Calculated properties

compound; case; theory; remark; hafnium 4f7/2 core-electron binding energy shift (ΔCEBE) from the same level in the substrate [eV]
clean (-111) face of HfO2 in the monoclinic phase; "surface Hf atom (bonded to 6 O, and to Br of the adsorbate; 1.3 Å below the adsorbate-free surface's top heavy atom; one of 4 alike) beside reacted SiBr4 (split into Br3Si (on Hf and O) and Br (on Hf)), coverage 0.76 per nm²"; HSE06 ΔSCF on r2SCAN+rVV10 geometries; "its lab check passed, but had no case like this; other products may be lower; less sure for a transition metal in a compound"; 0.01